RbTaF3 (space group Pm-3m) was studied in MS-PBEl (remark: doubtful: the cells may be in different spin or electronic states, so their differences needn't come from the stated change), where its computed band gap equals 0.0 eV.